Simulation summary

Task: estimate the r²SCAN+rVV10 result for the reaction Si-C + H2 → Si-H + H-C of one molecule with one Si-C bond in hydrogenated amorphous silicon carbonitride (SiCN:H) with 39% H (modelled as Si36N22C28H54) (at one 1.89 Å bond picked as typical, with the attacked Si bonded to 1 N and 3 C, and the leaving C to 4 Si at angles of 89°, 104° and 132° to the bond, with the molecule beside it, before it reacts) (remark: the glass is a bond-switching model).
Answer: Bader charge of the attacked Si 2.77 e, Bader charge of the leaving C -2.76 e, Bader charge of the molecule's attacking H 0.02 e and Bader charge of the transferred H -0.03 e

Task: estimate the r²SCAN+rVV10 result for the reaction Si-O + NH3 → Si-NH2 + H-O of one molecule with one Si-O bond in organosilicate glass (SiCOH) with one methyl group to three Si (modelled as Si30C10O55H30) (at one 1.61 Å bond picked as typical, with the attacked Si bonded to 4 O, and the leaving O to 2 Si at an angle of 132° to the bond, in the product) (remark: the glass is a bond-switching model).
Answer: Bader charge of the attacked Si 3.24 e, Bader charge of the leaving O -1.52 e, Bader charge of the molecule's N -1.62 e and Bader charge of the transferred H 0.65 e

Task: estimate the r²SCAN+rVV10 result for the reaction Si-N + HF → Si-F + H-N of one molecule with one Si-N bond in amorphous Si4O5N2 (at one 1.73 Å bond picked as typical, with the attacked Si bonded to 2 O and 2 N, and the leaving N to 3 Si at angles of 131° and 131° to the bond, in the product) (remark: a learned potential made the glass; the attacked bond doesn't fully break).
Answer: Bader charge of the attacked Si 3.23 e, Bader charge of the leaving N -2.00 e, Bader charge of the molecule's F -0.87 e and Bader charge of the transferred H 0.46 e

Task: estimate the r²SCAN+rVV10 result for the reaction Si-C + H2 → Si-H + H-C of one molecule with one Si-C bond in amorphous SiOCN containing 11 atomic percent hydrogen (modeled as Si40O40N18C10H14) (at one 1.93 Å bond picked as typical, with the attacked Si bonded to 1 O, 1 N and 2 C, and the leaving C to 4 Si at angles of 102°, 107° and 113° to the bond, in the product) (remark: the glass is a bond-switching model).
Answer: Bader charge of the attacked Si 2.91 e, Bader charge of the leaving C -2.13 e, Bader charge of the molecule's attacking H -0.69 e and Bader charge of the transferred H 0.03 e